Computed values

We ran HISS on a-In-Sn-Zn-O (In:Sn:Zn = 1:1:1) containing an H_i defect (average over sites) (remark: a learned potential made the glass; not checked against measurements; some of its traps are shallow in r2SCAN, and may ionise in a larger cell) and found that its (+/-) defect level below the bottom of the conduction band is -0.53 eV and its (+1/-1) charge transition level below the conduction band minimum, after any downhill hop in each charge state is -0.56 eV.
When the (Be_Ga + Mn_Ga) complex in wurtzite gallium(III) nitride (charge +1, spin 1, about Cs symmetry, nucleus: Ga with 4 N at 1.93 to 2.02 Å, 3.2 Å from the atom with the most spin, mean of 2 alike) is calculated with PBEsol on HSE06 geometries (remark: the isotropic part lacks core polarization), the Fermi contact term for ⁶⁹Ga is 28.8 MHz and the axial hyperfine coupling constant b of ⁶⁹Ga (with A∥ = a + 2b) is 2.15 MHz.
When Ru on Ge's site in cristobalite-like GeSe2 (space group I-42d) is calculated with r²SCAN+rVV10 (remark: this charge state isn't settled), the nearest-neighbour Ru–Se distance, charge state -2 is 2.31 angstrom and the magnitude of the Ru displacement from its lattice site for defect charge -2 is 0.62 angstrom.
We ran rev-vdW-DF2 on HCOO adsorbed on CO-precovered Ru(0001) with 5.9 CO per nm² (1.02 nm² surface supercell) (remark: this method missed its lab check on clean surfaces) and found that its ΔE_form with H₂O, CH₄ and H₂ gases as the energy reference is 0.63 eV and its change in E_ads with respect to the pristine surface (positive = less strongly bound) is -0.04 eV.